Simulation summary

collision-limit rate theory on ωB97M-V//ωB97X-D3(BJ) run on exchange reaction TiH₂Cl₂(g) + BH₃(g) → TiH₃Cl(g) + BH₂Cl(g) (remark: not checked against measurements; no saddle was found, and the real rate may be far lower; the pair may be trapped as a complex) finished: upper limit to log10 of the reaction efficiency k/k_coll at 100 °C (high-pressure limit) = -14.2, upper limit to log10 of the reaction efficiency k/k_coll at 200 °C (high-pressure limit) = -11.1, upper limit to log10 of the reaction efficiency k/k_coll at 300 °C (high-pressure limit) = -9.1, upper limit to log10 of the reaction efficiency k/k_coll at 400 °C (high-pressure limit) = -7.7
collision-limit rate theory on ωB97M-V//ωB97X-D3(BJ) run on exchange reaction CuI(g) + SiH(CH₃)₃(g) → CuH(g) + SiI(CH₃)₃(g) (remark: not checked against measurements; no saddle was found, and the real rate may be far lower) finished: upper limit to log10 of the reaction efficiency k/k_coll at 100 °C (high-pressure limit) = -9.3, upper limit to log10 of the reaction efficiency k/k_coll at 200 °C (high-pressure limit) = -7.5, upper limit to log10 of the reaction efficiency k/k_coll at 300 °C (high-pressure limit) = -6.2, upper limit to log10 of the reaction efficiency k/k_coll at 400 °C (high-pressure limit) = -5.3
collision-limit rate theory on ωB97M-V//ωB97X-D3(BJ) run on exchange reaction ZrCl₄(g) + In(CH₃)₃(g) → Zr(CH₃)Cl₃(g) + In(CH₃)₂Cl(g) (remark: not checked against measurements; no saddle was found, and the real rate may be far lower) finished: upper limit to log10 of the reaction efficiency k/k_coll at 100 °C (high-pressure limit) = -2.5, upper limit to log10 of the reaction efficiency k/k_coll at 200 °C (high-pressure limit) = -1.8, upper limit to log10 of the reaction efficiency k/k_coll at 300 °C (high-pressure limit) = -1.4, upper limit to log10 of the reaction efficiency k/k_coll at 400 °C (high-pressure limit) = -1.1
collision-limit rate theory on ωB97M-V//ωB97X-D3(BJ) run on the gas-phase ligand exchange Hf(CH3O)(CH3)3 + Al(CH3)3 → Hf(CH3)4 + Al(CH3O)(CH3)2 (remark: not checked against measurements; no saddle was found, and the real rate may be far lower) finished: upper limit to log10 of the reaction efficiency k/k_coll at 100 °C (high-pressure limit) = -7.9, upper limit to log10 of the reaction efficiency k/k_coll at 200 °C (high-pressure limit) = -6.2, upper limit to log10 of the reaction efficiency k/k_coll at 300 °C (high-pressure limit) = -5.1, upper limit to log10 of the reaction efficiency k/k_coll at 400 °C (high-pressure limit) = -4.3
collision-limit rate theory on ωB97M-V//ωB97X-D3(BJ) run on the gas-phase protolysis Ir(hfac)(CO)2 + CH3OH → Ir(CH3O)(CO)2 + Hhfac, Hhfac: hexafluoroacetylacetone (enol), hfac: hexafluoroacetylacetonate (remark: this method missed its lab check on rates; no saddle was found, and the real rate may be far lower) finished: upper limit to log10 of the reaction efficiency k/k_coll at 100 °C (high-pressure limit) = -19.5, upper limit to log10 of the reaction efficiency k/k_coll at 200 °C (high-pressure limit) = -15.0, upper limit to log10 of the reaction efficiency k/k_coll at 300 °C (high-pressure limit) = -12.0, upper limit to log10 of the reaction efficiency k/k_coll at 400 °C (high-pressure limit) = -10.0
collision-limit rate theory on ωB97M-V//ωB97X-D3(BJ) run on gas-phase protolysis Ir(acac)(cod) + (CH3)3CNH2 → Ir((CH3)3CNH)(cod) + Hacac, Hacac: acetylacetone (enol), acac: acetylacetonate, cod: 1,5-cyclooctadiene (remark: this method missed its lab check on rates; no saddle was found, and the real rate may be far lower) finished: upper limit to log10 of the reaction efficiency k/k_coll at 100 °C (high-pressure limit) = -20.4, upper limit to log10 of the reaction efficiency k/k_coll at 200 °C (high-pressure limit) = -16.0, upper limit to log10 of the reaction efficiency k/k_coll at 300 °C (high-pressure limit) = -13.1, upper limit to log10 of the reaction efficiency k/k_coll at 400 °C (high-pressure limit) = -11.1
collision-limit rate theory on ωB97M-V//ωB97X-D3(BJ) run on exchange reaction TiH₂F₂(g) + BH₃(g) → TiH₃F(g) + BH₂F(g) (remark: not checked against measurements; no saddle was found, and the real rate may be far lower; the pair may be trapped as a complex) finished: upper limit to log10 of the reaction efficiency k/k_coll at 100 °C (high-pressure limit) = -10.9, upper limit to log10 of the reaction efficiency k/k_coll at 200 °C (high-pressure limit) = -8.5, upper limit to log10 of the reaction efficiency k/k_coll at 300 °C (high-pressure limit) = -7.0, upper limit to log10 of the reaction efficiency k/k_coll at 400 °C (high-pressure limit) = -5.9